formula & symmetry & system & functional & remark & result \\
\hline
tetragonal RuLiZn$_2$ & P4/mmm, no. 123 & - & r²SCAN+SOC & doubtful & Fermi velocity averaged over the Fermi surface 5.179 10⁵ m/s \\
TaAgCo2 & P4/mmm & - & rSCAN & doubtful & Fermi velocity averaged over the Fermi surface 2.780 10⁵ m/s \\
tetragonal ScZrRuCo & P4mm, no. 99 & -1.2% (100) biaxial strain & WC & doubtful & Fermi velocity averaged over the Fermi surface 3.442 10⁵ m/s \\
tetragonal Re$_2$Al & I4/mmm, no. 139 & - & DFT (PBEsol) & doubtful & Fermi velocity averaged over the Fermi surface 4.871 10⁵ m/s \\
tetragonal TiGe & P4/mmm, no. 123 & - & hybrid DFT (HSE06) & doubtful & Fermi velocity averaged over the Fermi surface 4.938 10⁵ m/s \\
tetragonal YGaAl$_2$ & P4/mmm, no. 123 & - & DFT (LDA) & doubtful & Fermi velocity averaged over the Fermi surface 6.873 10⁵ m/s \\
AuCa & Cmcm & - & DFT (PBEsol) & doubtful & Fermi velocity averaged over the Fermi surface 5.161 10⁵ m/s \\
tetragonal AgSb & I4$_1$/amd, no. 141 & - & DFT (PBEsol) & doubtful & Fermi velocity averaged over the Fermi surface 8.313 10⁵ m/s \\
TaNbMo2 & Fm-3m & - & DFT (r2SCAN) & - & Fermi velocity averaged over the Fermi surface 7.550 10⁵ m/s; direction-averaged ω$_p$ 8.100 eV; orientation-averaged ρλ product 6.764 10⁻¹⁶ Ω m²; E − E(P4/mmm) 1.56 meV per atom \\
cubic Ba$_2$SrCa & F$\bar{4}$3m, no. 216 & - & DFT (r2SCAN) & doubtful & Fermi velocity averaged over the Fermi surface 2.086 10⁵ m/s \\
orthorhombic MoAu & Pmmn, no. 59 & lattice fixed to that of TaAu & DFT (r2SCAN) & doubtful & Fermi velocity averaged over the Fermi surface 3.722 10⁵ m/s \\
hexagonal SrRhP & P$\bar{6}$m2, no. 187 & - & hybrid DFT (HSE06) & doubtful & Fermi velocity averaged over the Fermi surface 4.071 10⁵ m/s \\
cubic AuLi$_3$ & Pm$\bar{3}$m, no. 221 & - & DFT (PBEsol) & doubtful & Fermi velocity averaged over the Fermi surface 7.089 10⁵ m/s \\
tetragonal TiTaIn$_2$ & P4/mmm, no. 123 & - & DFT (r2SCAN) & doubtful & Fermi velocity averaged over the Fermi surface 3.924 10⁵ m/s \\
orthorhombic Hf$_2$TaN & Cmmm, no. 65 & lattice fixed to that of Hf$_2$ZrN & DFT (r2SCAN) & doubtful & Fermi velocity averaged over the Fermi surface 3.926 10⁵ m/s \\
orthorhombic AgAl$_3$ & Pmmm, no. 47 & - & DFT (LDA) & doubtful & Fermi velocity averaged over the Fermi surface 11.39 10⁵ m/s \\